Simulation summary

At the r2SCAN level, Ca2Ir2Zn3 (space group C2/m) shows an elastic constant (C46) of 0.2 GPa.